PBEsol predicts that polar o-Hf<sub>0.75</sub>Zr<sub>0.25</sub>O<sub>2</sub> with 6.25% of the cations replaced by Si (zero stress, single Hf<sub>23</sub>Zr<sub>7</sub>Si<sub>2</sub>O<sub>64</sub> SQS cell, homogeneous polarization switching with polar and spacer layers interchanged) (remark: not checked against measurements) has a switching barrier of 40.7 meV per formula unit, an energy of the reversed state relative to the start, with the dopants left in place of -1.0 meV per formula unit and a spontaneous polarization (half the charge switched along c) of 42.0 μC/cm².